Simulation summary

crystal & symmetry & case & functional & remark & result & experiment \\
\hline
bcc chromium & - & - & SevenNet-l3i5 (machine-learned potential) & - & G$_H$ 87.68 GPa; E$_{VRH}$ 236.1 GPa; elastic stiffness constant C$_{11}$ 342.6 GPa; elastic stiffness constant C$_{12}$ 213.1 GPa; elastic stiffness constant C$_{44}$ 107.4 GPa; Voigt-Reuss-Hill Poisson ratio ν$_{VRH}$ 0.346 & shear modulus 115.4 GPa, Young's modulus 279 GPa (bcc), C11 339.8 GPa (bcc, 298 K), C12 67.8 GPa (single crystal, 293 K), C44 100 GPa (bcc, single crystal, 300 K, adiabatic), Poisson's ratio 0.21 (isotropic) \\
half-Heusler TiPdSn & F-43m & - & DFT-PBEsol & without LO-TO splitting & ω$_{max}$(Γ) 221 cm⁻¹ & - \\
Ni$_2$Pt & #11 & magnetic ordering: ferromagnetic & WC & - & net magnetization 0.57 μ_B/atom & - \\
zirconium nitride & #194 & ε = +1% along [0001], all other strain components zero & LDA+SOC & - & calculated band-gap energy 0.00 eV & unstrained ZrN (NaCl type, Fm-3m): band gap 0 eV (a metal, no gap) \\
N$_2$S$_2$Y$_2$Zr & #187 & - & SevenNet-l3i5 (machine-learned potential) & - & cell volume per atom 19.0 Å3/atom & - \\
O$_5$TaV & #107 & - & DFT-r2SCAN & - & ρ$_{calc}$ 4.352 g/cc; average nearest-neighbor distance 1.800 Å; cell parameter a 5.102 Å; c 9.144 Å; ⟨d$_{NN}$⟩ (V site, 5-fold coordination) 1.793 Å & - \\
body-centered tetragonal indium & - & (001) biaxial strain, ε = +1.2% & DFT-PBE & - & ρ$_{calc}$ 6.872 g/cc; average nearest-neighbor distance 3.359 Å; strain perpendicular to the (001) plane -1.482 % & unstrained In (face-centred tetragonal, I4/mmm): density 7.31 g/cm³ (293 K) \\
Fe2PtPd & P4/mmm & - & DFT-PBE & - & net magnetization 1.64 μ_B/atom & - \\
AsSbSeTe$_2$ & - & 2D sheet & DFT-PBE & doubtful & ionization potential (IP) 5.50 eV & - \\
CuAu-ordered GaAs$_{0.5}$Sb$_{0.5}$ & #115 & - & DFT-PBEsol & - & bulk modulus K 59 GPa & - \\
WNbSi4 & P4/mmm & - & DFT-PBEsol & - & c-axis resistivity–mean free path product 55.02 10⁻¹⁶ Ω m² & - \\
TiCrN2 & P-3m1 & -1% biaxial strain in the (0001) plane & PET-OMat-S (machine-learned potential) & - & cell volume per atom 9.1 Å3/atom & - \\